[DFT (r2SCAN)] AlCu2Ti (No. 225), substitutional gallium impurity at the aluminum site (GaAl), 1 of 8 replaced: substitution energy = 0.28 eV
[DFT (PBEsol)] Ga5Al3P5As3 (Pm), Se substituting for P (site 5 of 5), 1 in 10: substitution energy = 0.34 eV